Calculated properties

We ran a fit to the RPA's screening (on r²SCAN's bands) on orthorhombic GeOsSe in Pmn21 and found that its screening wavenumber is 1.41 Å⁻¹.
We ran a fit to the RPA's screening (on r²SCAN's bands) on rhombohedral YAlF6 (yttrium aluminum fluoride) in R-3 and found that its screening wavenumber is 1.43 Å⁻¹.